LiNbO3-type MgSnO3 by r²SCAN => electrons per atom (filled shells, Sn 5s) 0.7, band centre from the valence band top (filled shells, Sn 5s) -6.00 eV, electrons per atom (filled shells, Sn 5p) 0.9, band centre from the valence band top (filled shells, Sn 5p) -3.35 eV, electrons per atom (filled shells, O 2p) 5.2, band centre from the valence band top (filled shells, O 2p) -1.72 eV
tetragonal VCuGe2 [P4/nmm, tetragonal] by r²SCAN => electrons per atom (filled shells, Ge 4p) 2.9, band centre from the Fermi level (filled shells, Ge 4p) -4.25 eV
orthorhombic BaLaGa4 [Immm, orthorhombic] by r²SCAN => electrons per atom (filled shells, Ga 4s) 1.1, band centre from the Fermi level (filled shells, Ga 4s) -6.34 eV, electrons per atom (filled shells, Ga 4p) 2.4, band centre from the Fermi level (filled shells, Ga 4p) -2.09 eV
orthorhombic La3NiCu2 [Pnma, orthorhombic] by r²SCAN => electrons per atom (filled shells, Cu 3d) 9.7, band centre from the Fermi level (filled shells, Cu 3d) -3.18 eV
C6H24F6N2O2Sn [C2/m] by r2SCAN+rVV10 => electrons per atom (filled shells, F 2p) 5.6, band centre from the valence band top (filled shells, F 2p) -2.03 eV
monoclinic ordered MnTe1.5Se0.5 [Pm, monoclinic] by r2SCAN+rVV10 => electrons per atom (filled shells, Mn 3d) 5.5, band centre from the Fermi level (filled shells, Mn 3d) -3.42 eV, electrons per atom (filled shells, Te 5s) 1.9, band centre from the Fermi level (filled shells, Te 5s) -11.35 eV, electrons per atom (filled shells, Te 5p) 4.4, band centre from the Fermi level (filled shells, Te 5p) -2.95 eV
orthorhombic Zr2CoB6 [Pbam, orthorhombic] by r²SCAN => electrons per atom (filled shells, Zr 4d) 2.9, band centre from the Fermi level (filled shells, Zr 4d) -4.06 eV, electrons per atom (filled shells, Co 3d) 7.7, band centre from the Fermi level (filled shells, Co 3d) -2.71 eV, electrons per atom (filled shells, B 2p) 2.5, band centre from the Fermi level (filled shells, B 2p) -5.16 eV
rhombohedral La2Ru3Ge [R-3m, rhombohedral] by r²SCAN => electrons per atom (filled shells, La 5d) 2.2, band centre from the Fermi level (filled shells, La 5d) -2.43 eV, electrons per atom (filled shells, La 4f) 0.3, band centre from the Fermi level (filled shells, La 4f) -1.49 eV, electrons per atom (filled shells, Ru 4d) 7.4, band centre from the Fermi level (filled shells, Ru 4d) -1.87 eV
orthorhombic Tm3Fe2Ge3 [Cmcm, orthorhombic] by r²SCAN => electrons per atom (filled shells, Ge 4p) 3.2, band centre from the Fermi level (filled shells, Ge 4p) -2.97 eV
orthorhombic ZrGaAl6 [Cmmm, orthorhombic] by r²SCAN => electrons per atom (filled shells, Al 3p) 2.0, band centre from the Fermi level (filled shells, Al 3p) -4.06 eV
monoclinic MnCu5 [C2/m, monoclinic] by r²SCAN => electrons per atom (filled shells, Mn 3d) 5.6, band centre from the Fermi level (filled shells, Mn 3d) -3.21 eV, electrons per atom (filled shells, Cu 3d) 9.8, band centre from the Fermi level (filled shells, Cu 3d) -3.16 eV
tetragonal YSc2ZnO [P4/mmm, tetragonal] by r²SCAN => electrons per atom (filled shells, Y 4d) 2.4, band centre from the Fermi level (filled shells, Y 4d) -1.94 eV, electrons per atom (filled shells, Sc 3d) 1.9, band centre from the Fermi level (filled shells, Sc 3d) -1.65 eV, electrons per atom (filled shells, Zn 3d) 9.9, band centre from the Fermi level (filled shells, Zn 3d) -6.84 eV